Computed values

low-cristobalite SiO2(101) (single-silanol coverage: 4.9 nm⁻²), band of the wag of CH2 bonded to two C (mixed with the bend of CH bonded to two C and Ru; the higher in wavenumber of 2 such; one mode per cell) at the reacting site after the step Ru(chd)(CO)3 → Ru(chd)(CO)2* + CO (chd = 1,3-cyclohexadiene), in-plane cell area of 1.6 nm² | GGA-PBEsol (remark: not checked against measurements; the product may have lower forms) | IR intensity per cell with the field normal to the surface 0.0 km/mol